Simulation summary

crystal; space group; case; functional; remark; result
cubic Mn₃As; Pm3̄n, no. 223; -; DFT-HSE06; -; magnetization M 2.6 μ_B/atom
rhombohedral MgAl₂Se₄; R3̄m, no. 166; -; r2SCAN+D3(BJ); -; "cell parameter a 3.865 Å; lattice constant c 38.58 Å; mass density 3.934 g/cm^3; mean NN distance 2.387 Å"
cubic AlYZn₂; Fm3̄m, no. 225; -; DFT (LDA); doubtful: differences from other cells or methods may come from unequal k-meshes, smearings or other settings; "isotropic shear modulus μ (Hill approximation) 21.16 GPa; E_Hill 58.71 GPa; single-crystal elastic constant C11 118.3 GPa; single-crystal elastic constant C12 70.86 GPa; single-crystal elastic constant C44 19.60 GPa"
MgB2S4; I4/m; -; DFT-PBEsol; -; "harmonic mean of the directional hole effective masses 0.623 m₀; isotropic shear modulus μ (Hill approximation) 27.04 GPa; E_Hill 66.40 GPa; single-crystal elastic constant C11 67.83 GPa; single-crystal elastic constant C12 20.44 GPa"
orthorhombic MgLa₃S; Pmmm, no. 47; -; DFT-HSE06; -; min. optical phonon freq. at Γ (imag. as negative) 43.10 cm-1
cubic CuBGe₄N₄; P4̄3m, no. 215; -; DFT (LDA); doubtful: it includes the strain energy of another functional's geometry; ΔEf 1.3 eV/atom
monoclinic SiMnSe₄; C2/m, no. 12; -; r2SCAN+rVV10; -; computed Eg 0.0 eV
Ag2S3; R-3m; at 5 GPa; r2SCAN+D4; -; DOS near EF (about ±0.2 eV) 0.406 states/eV per atom